Computed values

crystal; space group; theory; density of states at the Fermi level [per eV per atom]
hexagonal Zr3Ti2Au3; P6_3/mcm, hexagonal; r2SCAN; 0.69
LaYAs; I4/mmm; r2SCAN+rVV10; 0.69